{"formula": "rutile GeO2", "sg": "No. 136", "case": "arsenic on the germanium site (As(Ge)), charge 0, spin 1/2, about D2h symmetry, nucleus: Ge with 6 O at 1.88 to 1.91 Å, 3.45 Å from the atom with the most spin, mean of 4 alike", "xc": "PBEsol on HSE06 geometries", "remark": "this charge is never the stable one", "e²qQ/h of ⁷³Ge [MHz]": 15.8, "Voronoi atomic spin population ρ [electrons]": 0.007}
{"formula": "NO adsorbed on Si0.5Ge0.5(100)-(2×1), with one Cl on each dimer atom", "case": "coverage 0.82 per nm², intact", "xc": "r²SCAN+rVV10", "remark": "not checked against measurements; the gap nearly closes, so it's sensitive to the cell and method; one random arrangement of the alloy; at best metastable, as a reacted form is lower in r2SCAN+rVV10", "adsorbate binding energy Eb (more negative = stronger binding) [eV]": -0.13}
{"formula": "β-Si3N4(0001) with 6.0 F and 6.0 NH per nm²", "case": "recoil ejection of NH from the surface, kick 25° from the outward normal at a random open azimuth to the group NH as a whole, which has 2 N-Si bonds to the surface and whose N lies 1.32 Å below the highest atom, 1.50 nm² cell at 0 K, one trajectory after a recoil of 11.47 eV", "xc": "r²SCAN molecular dynamics", "E_kin,⊥(NH) at t = 63.46 fs [eV]": 1.78}
{"formula": "gas-phase dissociative electron attachment e⁻ + SiMe3(hfac) → SiMe2(hfac)⁻ + CH3", "case": "hfac: hexafluoroacetylacetonato", "xc": "PBE0-D3(BJ)//ωB97X-D3(BJ)", "remark": "not checked against measurements", "thermodynamic threshold energy at 0 K [eV]": -0.20}